crystal  symmetry  system  theory  remark  result
Mo  Im-3m  1/2⟨111⟩ screw dislocation with an B interstitial, Burgers vector b = 1/2⟨111⟩, ξ = ⟨111⟩, linear defect density of 1 per 8.1 Å  RPBE on PBEsol geometries  the same calculation in r2SCAN missed its lab check in other metals  Eb to the dislocation, positive if attractive 1.70 eV
zinc-blende SiC  -  point defect H_i, 3C polytype, charge 0, spin 1/2, about Cs symmetry, nucleus: C with 4 Si at 1.88 to 1.89 Å, 3.56 Å from the atom with the most spin, mean of 3 alike  hybrid DFT (HSE06)  this charge is never the stable one; the cell is far too small for this state  A_iso(¹³C) 22.9 MHz; axial component b of the carbon-13 hyperfine tensor (A∥ = a + 2b) 0.08 MHz; site spin magnetisation (Voronoi-cell integration) 0.004 electrons; s-projected spin magnetization within the atom's PAW sphere 0.003 electrons